DFT results

formula	space group	system	method	remark	result
SiC	F-43m, no. 216	B_C at the C core of the Lomer edge dislocation, Burgers vector 1/2⟨110⟩, line along ⟨110⟩, glide plane (001), core structure: 5/7 ring, one defect per 12.3 Å of line	r²SCAN	the crystal between the cell's cores is strongly sheared	nearest-neighbor distance of B in bulk, q = -1 1.91 angstrom; net charge on the boron atom from Löwdin population analysis, for the bulk defect with total charge -1 -1.14 e
Ge	Fd-3m, no. 227	boron interstitial at the 90° Shockley partial, Burgers vector 1/6⟨112⟩, line along ⟨110⟩, glide plane (111), core structure: glide set, with the double-period reconstruction, one defect per 16.1 Å of line	r²SCAN	-	nearest-neighbor distance of B in bulk, q = +1 1.93 angstrom; net charge on the boron atom from Löwdin population analysis, for the bulk defect with total charge +1 -0.41 e
C	Fd-3m, no. 227	interstitial boron atom at a pure-edge Lomer dislocation, Burgers vector 1/2⟨110⟩, line along ⟨110⟩, glide plane (001), core structure: 5/7 ring, one defect per 10.1 Å of line	r²SCAN	the crystal between the cell's cores is strongly sheared	dNN(B) at the dislocation core, q = -1 1.62 angstrom; Löwdin atomic charge of B at the dislocation core (defect charge state -1) 0.00 e; Hirshfeld moment on the B atom at the dislocation core (q = -1) 0.01 Bohr magnetons; distance of the lowest-energy site from the dislocation core centre, charge state -1 1.5 angstrom; excess Voronoi cell volume in the defect-free core at its preferred segregation site (charge state -1) 18.4 %
GaAs	F-43m, no. 216	B_Ga at the Ga core of the Lomer edge dislocation, Burgers vector 1/2⟨110⟩, line along ⟨110⟩, glide plane (001), core structure: 5/7 ring, one defect per 16.0 Å of line	r²SCAN	the crystal between the cell's cores is strongly sheared	nearest-neighbor distance of B in bulk, q = 0 2.17 angstrom; net charge on the boron atom from Löwdin population analysis, for the bulk defect with total charge 0 -0.37 e; relaxation volume in the bulk, charge state 0 -21.4 Å³